According to a mean-field microkinetic model on RPBE//rev-vdW-DF2 (worse than guessing on published processes), thermal ALD of Mo on Mo(111) from Mo((CH3)3CN)2(N(CH3)2)2, then O2, then H2 (doses: 10 Pa for 2 s then 100 Pa for 10 s then 100 Pa for 10 s, with 5 s purges) (remark: this model missed its lab check; the model has no sink for the precursor's carbon, so any that stays limits growth; saturation is unsure, as dense layers rebuild the surface; no growth of Mo, with solid Mo4O11 favoured; that may be false, as this functional puts deposition too far uphill; the outcome rests on a by-product's vapour pressure, which is very unsure; the cycles swing, perhaps falsely, and their mean is taken) has a net Mo atom uptake per ALD cycle at 300 °C of -0.054 atoms/nm².

According to HISS, interstitial oxygen in low-density amorphous InGaZnO₄ (5.24 g/cm³) (at a site where it rests at charge 0 as a peroxide ion, with O bonded to Ga at 1.99 Å, In at 2.21 Å, and O bonded to Zn at 2.07 Å, In at 2.25 Å, Zn at 2.29 Å) (remark: a learned potential made the glass; not checked against measurements, and a related check on crystals missed; a single hole may be bound too weakly; one site in one model; includes a lasting rearrangement of the glass; a lower form of another sort isn't counted) has an E_c − ε(-1/-2) of 2.38 eV and an ε(-1/-2) − E_v of 0.99 eV.

According to r2SCAN+rVV10, Si₂H₆ on clean Co(0001) (non-dissociative adsorption, θ = 1.19 nm⁻²) (remark: this method missed its lab check; partly dissociated, with a bond stretched by over 18%; at best metastable, as a reacted form is lower in r2SCAN+rVV10) has an E_ad (negative values indicate attraction to the surface) of -3.61 eV.

At the r2SCAN+rVV10 level, the etch step (*Si)(*SiH)2SiH + HF(g) → (*Si)(*SiH)SiHF + *SiH2 (HF breaking the Si-Si chain bond) on slab of Si(110) whose top-layer atoms are each capped with one H (in-plane cell area of 1.25 nm²) shows a Si-F distance at the transition state (a bond that the reaction forms) of 1.93 Å, a Si-H distance at the transition state (a bond that the reaction forms) of 1.74 Å, a scissile F–H bond length in the transition structure of 1.22 Å, a scissile Si–Si bond length in the transition-state geometry of 2.75 Å and a TS imaginary frequency (lower bound) of 979 cm⁻¹.

According to RPBE//rev-vdW-DF2, the reaction Ru(C2H5)Cp(CO)2* → Ru(C2H5)(CO)2* + (Cp)* on Ru(0001) precovered with 7.5 NH per nm² (A = 1.59 nm²) (remark: the clean surface's value is doubtful; it binds differently on the clean surface) has a change in apparent activation energy relative to the clean surface, both measured from the gas phase of 1.91 eV.

According to ωB97M(2)//PBE0-D3(BJ), the gas-phase reaction TiCl4(CO) → TiCl4 + CO (remark: not checked against measurements) has an enthalpy of bond dissociation at 298 K of -1.5 kJ mol⁻¹.

According to scalar-relativistic LDA, an isolated pair of neutral Al and Sn atoms (lowest electronic state found, relative to the separate atoms) (remark: not checked against measurements) has a two-body interaction energy at 2 Å separation of -0.452 eV, a two-body interaction energy at 2.2 Å separation of -1.837 eV and a two-body interaction energy at 2.4 Å separation of -2.568 eV.

According to HSE06 on r2SCAN geometries, a Ga atom (bonded to 5 O at 1.88 to 2.00 Å) in amorphous In-Ga-Zn oxide (In:Ga:Zn = 4:1:1) (defect-free, quenched sample 2) (remark: such values missed their lab check; a learned potential made the glass) has a C_Q (e²qQ/h) of ⁷¹Ga of 7.8 MHz.

According to rev-vdW-DF2 with HSE06 band edges, a Naᵢ center in tetragonal GeSi₃ (No. 115) (ordered alloy, chemical potentials referenced to the elemental phases) (remark: a lower state may be missing; not checked against measurements) has a defect formation energy at mid-gap of 1.43 eV and a favored charge state for the Fermi level at the gap center of 1 e.

According to rev-vdW-DF2, Si-terminated Mo₅Si₃(110) with an adlayer of SiH (A = 1.01 nm²) (remark: at best metastable in rev-vdW-DF2) has an eΦ at an adsorbate coverage of 17.9 per nm² of 4.63 eV and an adsorbate Bader charge, averaged over the adlayer, at 17.9 adsorbates/nm² of -0.03 e.

At the ωB97X-D3(BJ) level, gaseous PO⁺ (singlet, cation of: phosphorus monoxide) shows a Hirshfeld charge q(P) of 1.06 e and a Hirshfeld charge q(O) of -0.06 e.

At the ωB97X-D3(BJ) level, the oxidative addition reaction RhCl(PF₃)₂ + SiH₂Cl₂ → Rh(SiH₂Cl)Cl₂(PF₃)₂ in the gas phase (remark: a species has a lower, rearranged form) shows a Si···Cl separation in the product after cleavage of this bond of 2.57 Å, a Mayer bond order between the formerly bonded Si and Cl atoms in the product of 0.34, a new Rh–Si bond length in the product of 2.32 Å, a Mayer bond order of the new Rh-Si bond in the product of 0.83, a new Rh–Cl bond length in the product of 2.32 Å and a Mayer bond order of the new Rh-Cl bond in the product of 0.80.